Computed values

| Formula | Space group | Case | Method | Remark | Result |
|---|---|---|---|---|---|
| Fe₅Ga₂Si | I4/mmm | (001) biaxial strain, ε = -0.75% | DFT (PBEsol) | - | strain energy 1.407 meV atom⁻¹; half-trace of the in-plane stress tensor (compression negative) -2.658 GPa |
| CuAu₅In₂ | Pmm2 | (010) biaxial strain, ε = -2% | r2SCAN meta-GGA | - | strain energy 2.622 meV atom⁻¹; half-trace of the in-plane stress tensor (compression negative) -0.745 GPa |
| niobium arsenide (NbAs) | I4₁md | +2.25% shear, axes [100] and [001] | mBEEF | - | strain energy 1.869 meV atom⁻¹; τ 1.811 GPa |
| yttrium oxyiodide (YOI) | R-3m | (0001) biaxial strain, ε = +2.4% | SevenNet-l3i5+D3(BJ) (machine-learned potential) | - | strain energy 9.655 meV atom⁻¹; half-trace of the in-plane stress tensor (compression negative) 2.654 GPa |
| Ag₃Cu₄ | I4/mmm | (001) biaxial strain, ε = -2% | EAM (force field) | doubtful: it relaxed to a cell whose proportions differ from the given one's by over 8% | strain energy 3.012 meV atom⁻¹; half-trace of the in-plane stress tensor (compression negative) -2.067 GPa |
| Zn₄InPbSi₂As₈ | Amm2 | [010] axis strained uniaxially by +2% | SevenNet-l3i5 (machine-learned potential) | - | strain energy 1.724 meV atom⁻¹; uniaxial stress σ (positive in tension) 1.134 GPa |
| ScInTe₃ | Cmc2₁ | uniaxially strained by -4.5% along [100], zero transverse strain | MACE-MPA-0+D3(BJ) (machine-learned potential) | - | strain energy 11.59 meV atom⁻¹; uniaxial stress σ (positive in tension) -2.622 GPa |
| ordered Hf₀.₅Ti₀.₅Ir₂Zn | I-4m2 | (001) biaxial strain, ε = +0.8% | PET-OMat-S (machine-learned potential) | - | strain energy 1.047 meV atom⁻¹; half-trace of the in-plane stress tensor (compression negative) 1.456 GPa |
| Mn₂FeCo | Amm2 | (001) biaxial strain, ε = +1% | r2SCAN meta-GGA | doubtful | strain energy 3.476 meV atom⁻¹ |
| WMo₂S₂Se₂Te₂ | P3m1 | (0001) biaxial strain, ε = -2% | rVV10 | - | strain energy 11.69 meV atom⁻¹; half-trace of the in-plane stress tensor (compression negative) -4.167 GPa |
| Nb3WSi2C6 | P3m1 | +3% shear strain between [11-20] and [0001] | DFT (PBEsol) | - | strain energy 1.203 meV atom⁻¹; τ 1.079 GPa |
| GaAl₂PAs₂ | Imm2 | (100) biaxial strain, ε = -1% | DFT (PBEsol) | - | strain energy 2.293 meV atom⁻¹; half-trace of the in-plane stress tensor (compression negative) -1.622 GPa |
| α-quartz SiO2 | P3221 | +4.5% shear strain between [0001] and [11-20] | r2SCAN meta-GGA | - | strain energy 4.780 meV atom⁻¹; τ 2.626 GPa |
| bismuth sodium titanate (NaBiTi₂O₆) | R3 | (0001) biaxial strain, ε = +2.4% | r2SCAN meta-GGA | - | strain energy 12.92 meV atom⁻¹; half-trace of the in-plane stress tensor (compression negative) 7.362 GPa |
| pyrite-type tin dioxide | Pa-3 | +1.12% shear, axes [110] and [001] | rigid-ion Morse (force field) | - | strain energy 0.530 meV atom⁻¹; τ 1.365 GPa |
| RuO4 | C2/c | -1% biaxial strain in the (001) plane | PET-OMat-S+D3(BJ) (machine-learned potential) | - | strain energy 0.287 meV atom⁻¹; half-trace of the in-plane stress tensor (compression negative) -0.320 GPa |